r2SCAN predicts that carbon substituting for nitrogen (C_{N}) in Sr4N2BrI (R-3m) (1 in 8) has a total spin moment m_s of the cell of 1 μB.